When an O atom (bonded to 2 Ga and 1 Zn; 3.01 Å from the defect) at an O vacancy (charge +2; the missing O was bonded to 2 Ga and 1 Zn; nearest metals Ga at 1.8 Å, Zn at 2.4 Å, Ga at 2.5 Å, Ga at 3.2 Å and Ga at 3.5 Å) in amorphous Ga-Zn oxide (Ga:Zn = 5:1) is calculated with r²SCAN (remark: such values missed their lab check; a learned potential made the glass), the ¹⁷O NMR quadrupolar coupling parameter C_Q is -5.72 MHz and the η (EFG) is 0.83.
We ran HSE06 on r2SCAN geometries on an O atom (bonded to 3 In; 2.24 Å from the defect) at an O vacancy (charge +2; the missing O was bonded to 3 In; nearest metals In at 2.5 Å, In at 2.6 Å, In at 2.6 Å, In at 3.4 Å and In at 3.4 Å) in amorphous In-Zn oxide (In:Zn = 5:1) (remark: such values missed their lab check; a learned potential made the glass; the sign means little, as η is near 1) and found that its ¹⁷O NMR quadrupolar coupling parameter C_Q is 2.86 MHz.
We ran r²SCAN on an O atom (bonded to 1 In, 1 Ga and 1 Zn; 3.83 Å from the defect) at an O vacancy holding one H (charge +1; as H on metal; the missing O was bonded to 1 Ga and 3 Zn; nearest metals Ga at 1.8 Å, Zn at 2.1 Å, Zn at 2.4 Å, Zn at 2.5 Å and In at 3.2 Å) in amorphous In-Ga-Zn oxide (In:Ga:Zn = 3:2:1) (remark: such values missed their lab check; a learned potential made the glass) and found that its ¹⁷O NMR quadrupolar coupling parameter C_Q is 4.97 MHz and its η (EFG) is 0.56.
When an O atom (bonded to 1 In and 3 Zn; 2.69 Å from the defect) at an O vacancy with one H 2.3 Å away (charge -1; as H on metal; the missing O was bonded to 2 In and 2 Zn; the metals nearest to the vacant site are Zn at 1.6 Å, In at 1.8 Å, Zn at 1.9 Å, In at 2.3 Å and Ga at 3.4 Å) in a-InGaZnO4 obtained at a quenching rate of 270 K ps⁻¹ is calculated with LAK on r2SCAN geometries (remark: such values missed their lab check; a learned potential made the glass; it may ionize in a larger cell; metals trap two of the electrons, and in HSE06 such forms are almost never as stable as charge +1), the ¹⁷O NMR quadrupolar coupling parameter C_Q is 2.00 MHz.
When an O atom (bonded to 2 In, 1 Ga and 1 Zn; 2.86 Å from the defect) at interstitial H (charge -1; as a hydroxyl; nearest metals Ga at 2.3 Å, Zn at 2.4 Å, In at 2.7 Å, Zn at 2.8 Å and In at 2.9 Å) in amorphous phase of In-Ga-Zn-O with 5:1:3 cation stoichiometry is calculated with r²SCAN (remark: such values missed their lab check; a learned potential made the glass; it may ionize in a larger cell; metals trap two of the electrons, and in HSE06 such forms are almost never as stable as charge +1; includes a lasting rearrangement of the glass), the ¹⁷O NMR quadrupolar coupling parameter C_Q is 3.33 MHz and the η (EFG) is 0.77.
When an O atom (bonded to 1 In, 1 Ga and 1 Zn; 2.74 Å from the defect) (the higher in coupling of 2 such) at an O vacancy (charge +2; the missing O was bonded to 2 Ga and 1 Zn; nearest metals Ga at 2.0 Å, Zn at 2.2 Å, Ga at 2.2 Å, Ga at 2.9 Å and Ga at 2.9 Å) in amorphous In-Ga-Zn oxide (In:Ga:Zn = 1:3:2) is calculated with HSE06 on r2SCAN geometries (remark: such values missed their lab check; a learned potential made the glass), the ¹⁷O NMR quadrupolar coupling parameter C_Q is 6.56 MHz.
When an O atom (neighbours Zn at 1.94 Å (which has 5 O), Zn at 2.01 Å (4 O), In at 2.21 Å (6 O), In at 2.21 Å (5 O); 3.73 Å from the defect) at an O vacancy (charge 0; the missing O was bonded to 1 Ga and 3 Zn; nearest metals Ga at 1.6 Å, Zn at 1.7 Å, Zn at 1.9 Å, Zn at 2.4 Å and Zn at 3.4 Å) in amorphous In-Ga-Zn oxide (In:Ga:Zn = 2:1:3) is calculated with r²SCAN (remark: such values missed their lab check; a learned potential made the glass; the sign means little, as η is near 1), the ¹⁷O NMR quadrupolar coupling parameter C_Q is 2.08 MHz and the η (EFG) is 0.85.
When an O atom (bonded to 2 In and 1 Ga; 3.32 Å from the defect) at an O vacancy (charge +2; the missing O was bonded to 2 In and 1 Ga; nearest metals In at 1.7 Å, Ga at 2.1 Å, In at 2.5 Å, Ga at 2.8 Å and Zn at 3.0 Å) in amorphous phase of In-Ga-Zn-O with 2:3:1 cation stoichiometry is calculated with HSE06 on r2SCAN geometries (remark: such values missed their lab check; a learned potential made the glass; includes a lasting rearrangement of the glass), the ¹⁷O NMR quadrupolar coupling parameter C_Q is 5.26 MHz.
We ran r²SCAN on an O atom (of a hydroxyl; neighbours Zn at 1.98 Å (which has 3 O), Zn at 2.02 Å (4 O), Zn at 2.34 Å (6 O); H at 1.002 Å; 1.0 Å from the defect) at interstitial H (charge -1; as a hydroxyl; nearest metals Zn at 2.4 Å, Zn at 2.5 Å, Zn at 2.7 Å, Zn at 2.8 Å and Zn at 2.8 Å) in amorphous InZnO_x (In/Zn = 1/5) (remark: such values missed their lab check; a learned potential made the glass; it may ionize in a larger cell; metals trap two of the electrons, and in HSE06 such forms are almost never as stable as charge +1; the sign means little, as η is near 1) and found that its ¹⁷O NMR quadrupolar coupling parameter C_Q is 4.31 MHz and its η (EFG) is 0.95.
We ran HSE06 on r2SCAN geometries on an O atom (bonded to 3 In; 2.87 Å from the defect) at interstitial H (charge +1; as a hydroxyl; nearest metals In at 2.4 Å, Zn at 2.5 Å, Zn at 2.6 Å, In at 2.6 Å and In at 2.6 Å) in amorphous phase of In-Ga-Zn-O with 3:1:1 cation stoichiometry (remark: such values missed their lab check; a learned potential made the glass) and found that its ¹⁷O NMR quadrupolar coupling parameter C_Q is 5.26 MHz.
When an O atom (bonded to 3 Ga; 3.65 Å from the defect) at an O vacancy (charge 0; the missing O was bonded to 3 Ga; nearest metals Ga at 1.7 Å, Ga at 1.7 Å, Ga at 2.1 Å, Ga at 3.1 Å and Ga at 3.2 Å) in amorphous Ga2O3 is calculated with r²SCAN (remark: such values missed their lab check; a learned potential made the glass), the ¹⁷O NMR quadrupolar coupling parameter C_Q is 4.77 MHz and the η (EFG) is 0.47.
We ran r²SCAN on an O atom (bonded to 3 In and 1 Ga; 2.33 Å from the defect) at an O vacancy holding one H (charge -1; as H on metal; the missing O was bonded to 3 In and 1 Ga; nearest metals Ga at 1.7 Å, In at 2.0 Å, In at 2.4 Å, In at 2.7 Å and In at 2.9 Å) in amorphous InGaO_x (In/Ga = 1/1) (remark: such values missed their lab check; a learned potential made the glass; the structure isn't a minimum in HSE06; it may ionize in a larger cell; metals trap two of the electrons, and in HSE06 such forms are almost never as stable as charge +1) and found that its ¹⁷O NMR quadrupolar coupling parameter C_Q is -1.65 MHz and its η (EFG) is 0.58.
We ran r²SCAN on an O atom (bonded to 3 In and 1 Ga; to 2 In and 1 Ga without the defect; 2.65 Å from the defect) at two interstitial H from a split H2 (charge 0; as one H on metal and a hydroxyl; the metals nearest to either H are In at 1.9 Å, In at 2.0 Å, In at 2.5 Å, In at 2.6 Å and In at 2.7 Å) in amorphous phase of In-Ga-Zn-O with 10:1:1 cation stoichiometry (remark: such values missed their lab check; a learned potential made the glass) and found that its ¹⁷O NMR quadrupolar coupling parameter C_Q is 2.98 MHz and its η (EFG) is 0.86.
We ran r2SCAN with semicore states on an O atom (bonded to 2 Ga and 1 Zn at 1.83 to 2.10 Å) in amorphous GaZnO_x (Ga/Zn = 2/1) (sample 6, generated by quenching, no defect introduced) (remark: such values missed their lab check; a learned potential made the glass) and found that its ¹⁷O NMR quadrupolar coupling parameter C_Q is 5.02 MHz.
When an O atom (bonded to 4 Zn; 2.92 Å from the defect) at an O vacancy holding two H (charge +2; as one H on metal and a hydroxyl; the missing O was bonded to 2 Ga and 1 Zn; nearest metals Ga at 1.8 Å, Ga at 1.9 Å, Zn at 2.6 Å, Zn at 3.2 Å and Ga at 3.4 Å) in amorphous phase of In-Ga-Zn-O with 1:3:6 cation stoichiometry is calculated with r²SCAN (remark: such values missed their lab check; a learned potential made the glass; the sign means little, as η is near 1), the ¹⁷O NMR quadrupolar coupling parameter C_Q is 2.28 MHz and the η (EFG) is 0.90.
When an O atom (bonded to 1 Ga and 3 Zn; to 1 Ga and 2 Zn without the defect; 3.88 Å from the defect) at an O vacancy holding two H (charge +2; as one H on metal and a hydroxyl; the missing O was bonded to 1 Ga and 3 Zn; nearest metals Ga at 1.7 Å, Zn at 2.3 Å, Zn at 2.8 Å, Zn at 3.0 Å and Zn at 3.4 Å) in amorphous GaZnO_x (Ga/Zn = 1/2) is calculated with r²SCAN (remark: such values missed their lab check; a learned potential made the glass; the sign means little, as η is near 1), the ¹⁷O NMR quadrupolar coupling parameter C_Q is -2.57 MHz and the η (EFG) is 0.94.
When an O atom (bonded to 4 In at 2.10 to 2.31 Å) in amorphous In2O3 (defect-free, quenched sample 6) is calculated with r2SCAN with semicore states (remark: such values missed their lab check; a learned potential made the glass), the ¹⁷O NMR quadrupolar coupling parameter C_Q is 2.06 MHz.
When an O atom (bonded to 2 Ga and 2 Zn; 3.35 Å from the defect) at an O vacancy holding one H (charge +1; as H on metal; the missing O was bonded to 2 Ga and 1 Zn; nearest metals Ga at 1.6 Å, Ga at 2.0 Å, Zn at 2.5 Å, Zn at 3.1 Å and Zn at 3.3 Å) in amorphous GaZnO_x (Ga/Zn = 1/1) is calculated with LAK on r2SCAN geometries (remark: such values missed their lab check; a learned potential made the glass), the ¹⁷O NMR quadrupolar coupling parameter C_Q is 3.68 MHz.
We ran LAK on r2SCAN geometries on an O atom (bonded to 2 In and 2 Ga; to 2 In and 1 Ga without the defect; 3.41 Å from the defect) at interstitial H (charge -1; as a hydroxyl; nearest metals In at 2.5 Å, In at 2.5 Å, In at 2.5 Å, Ga at 2.9 Å and Ga at 3.1 Å) in amorphous InGaO_x (In/Ga = 1/2) (remark: such values missed their lab check; a learned potential made the glass; metals trap two of the electrons, and in HSE06 such forms are almost never as stable as charge +1; includes a lasting rearrangement of the glass) and found that its ¹⁷O NMR quadrupolar coupling parameter C_Q is 1.61 MHz.
We ran HSE06 on r2SCAN geometries on an O atom (bonded to 3 In; 2.44 Å from the defect) at an O vacancy (charge +2; the missing O was bonded to 2 In and 1 Ga; nearest metals Ga at 1.9 Å, In at 2.5 Å, In at 2.8 Å, In at 3.2 Å and In at 3.6 Å) in amorphous InGaO_x (In/Ga = 2/1) (remark: such values missed their lab check; a learned potential made the glass; includes a lasting rearrangement of the glass) and found that its ¹⁷O NMR quadrupolar coupling parameter C_Q is 3.33 MHz.
When an O atom (bonded to 3 Ga at 1.85 to 1.89 Å) (the higher in coupling of 2 such) in amorphous InGaO_x (In/Ga = 1/5) (sample 4, generated by quenching, no defect introduced) is calculated with r2SCAN with semicore states (remark: such values missed their lab check; a learned potential made the glass), the ¹⁷O NMR quadrupolar coupling parameter C_Q is 6.68 MHz.
When an O atom (bonded to 1 In and 3 Zn; 2.96 Å from the defect) at an O vacancy with one H 3.7 Å away (charge -1; as H on metal; the missing O was bonded to 2 In and 2 Zn; the metals nearest to the vacant site are Zn at 1.8 Å, In at 2.0 Å, Zn at 2.3 Å, In at 2.7 Å and In at 3.4 Å) in amorphous In-Ga-Zn oxide (In:Ga:Zn = 5:1:6) is calculated with HSE06 on r2SCAN geometries (remark: such values missed their lab check; a learned potential made the glass; it may ionize in a larger cell; metals trap two of the electrons, and in HSE06 such forms are almost never as stable as charge +1; the sign means little, as η is near 1), the ¹⁷O NMR quadrupolar coupling parameter C_Q is -2.54 MHz.
We ran LAK on r2SCAN geometries on an O atom (bonded to 4 Zn; 3.15 Å from the defect) at interstitial H (charge -1; as H on metal; nearest metals Zn at 1.6 Å, Zn at 1.7 Å, Zn at 3.1 Å, Zn at 3.5 Å and Ga at 3.5 Å) in amorphous GaZnO_x (Ga/Zn = 1/5) (remark: such values missed their lab check; a learned potential made the glass; usually not the lowest form at this charge; includes a lasting rearrangement of the glass) and found that its ¹⁷O NMR quadrupolar coupling parameter C_Q is -2.55 MHz.
We ran r²SCAN on an O atom (bonded to 2 In and 2 Zn; 3.74 Å from the defect) at interstitial H (charge -1; as a hydroxyl; nearest metals Zn at 2.5 Å, In at 2.7 Å, In at 2.8 Å, In at 3.0 Å and Zn at 3.1 Å) in amorphous phase of In-Ga-Zn-O with 2:1:2 cation stoichiometry (remark: such values missed their lab check; a learned potential made the glass; metals trap two of the electrons, and in HSE06 such forms are almost never as stable as charge +1; includes a lasting rearrangement of the glass) and found that its ¹⁷O NMR quadrupolar coupling parameter C_Q is 2.64 MHz and its η (EFG) is 0.84.
When an O atom (bonded to 2 Ga and 1 Zn; 3.20 Å from the defect) at interstitial H (charge +1; as a hydroxyl; nearest metals Zn at 2.4 Å, In at 2.7 Å, In at 2.8 Å, Zn at 2.9 Å and Ga at 3.2 Å) in amorphous phase of In-Ga-Zn-O with 1:4:1 cation stoichiometry is calculated with HSE06 on r2SCAN geometries (remark: such values missed their lab check; a learned potential made the glass), the ¹⁷O NMR quadrupolar coupling parameter C_Q is 4.98 MHz.
When an O atom (of a hydroxyl; neighbours In at 2.24 Å (which has 6 O), In at 2.28 Å (5 O), In at 2.33 Å (6 O); H at 1.004 Å; 1.0 Å from the defect) at interstitial H (charge +1; as a hydroxyl; nearest metals In at 2.6 Å, In at 2.6 Å, In at 2.6 Å, In at 2.8 Å and In at 3.2 Å) in amorphous InGaO_x (In/Ga = 3/1) is calculated with HSE06 on r2SCAN geometries (remark: such values missed their lab check; a learned potential made the glass; includes a lasting rearrangement of the glass), the ¹⁷O NMR quadrupolar coupling parameter C_Q is -3.70 MHz and the η (EFG) is 0.56.
When an O atom (bonded to 3 In and 1 Ga at 1.97 to 2.24 Å) in amorphous phase of In-Ga-Zn-O with 1:2:1 cation stoichiometry (sample 8, generated by quenching, no defect introduced) is calculated with r2SCAN with semicore states (remark: such values missed their lab check; a learned potential made the glass), the ¹⁷O NMR quadrupolar coupling parameter C_Q is 2.11 MHz.